[HSE06+D3] LiH3O2 [C2/m], -0.75% biaxial strain in the (001) plane: CBM effective mass = 0.55 m_0
[SCAN] Pd₂CuIn [P4/mmm, no. 123] (remark: doubtful): mean Fermi velocity ⟨vF⟩ = 6.213 10⁵ m/s